{"formula": "TiHf₂SiO₈", "sg": "P2/m", "case": "under 9 GPa pressure", "xc": "rev-vdW-DF2", "calculated smallest direct gap [eV]": 2.265}